Computed values

| compound | case | functional | remark | N$_{contacts}$/A for Zr(film)–C(electrode) [per nm²] | shortest Zr(film)–C(electrode) distance [Å] | average Zr(film)–C(electrode) contact distance [Å] | N$_{contacts}$/A for Zr(film)–Ti(electrode) [per nm²] | shortest Zr(film)–Ti(electrode) distance [Å] | average Zr(film)–Ti(electrode) contact distance [Å] |
|---|---|---|---|---|---|---|---|---|---|
| ferroelectric Pca2_1 Hf$_{0.5}$Zr$_{0.5}$O$_{2}$(001) film sandwiched between C-terminated TiC(111) electrodes under short-circuit conditions | 8 cation planes thick, ordered alloy, rock-salt TiC strained to fit the film, single domain, polarization counted from cubic fluorite, at the interface that the polarization points toward | r2SCAN+rVV10 | not checked against measurements; an electrode reconstructed; an interface reacted; the film reconstructed here | 13.9 | 2.30 | 2.62 | 10.1 | 3.04 | 3.57 |